First-principles data

* wurtzite gallium(III) nitride, vacancy-Mn pair (Vac<sub>N</sub>–Mn<sub>Ga</sub>), charge +3, spin 2, about Cs symmetry, nucleus: Ga with 4 N at 1.92 to 1.99 Å, 3.13 Å from the atom with the most spin, mean of 2 alike: hybrid DFT (HSE06) (remark: the sign means little, as η is near 1) quadrupole coupling eQVzz/h of ⁶⁹Ga 15.6 MHz, field-gradient asymmetry η 0.91
* beta-gallium(III) oxide (C2/m, no. 12), Ga-site Os (Os<sub>Ga</sub>), charge +1, spin 1, on the Ga site with 6 O at a mean 2.00 Å, about Cs symmetry, nucleus: Ga with 6 O at 1.92 to 2.09 Å, 3.11 Å from the atom with the most spin, mean of 2 alike: PBEsol on HSE06 geometries quadrupole coupling eQVzz/h of ⁶⁹Ga 10.3 MHz, net spin on the atom (in its Voronoi cell) -0.002 electrons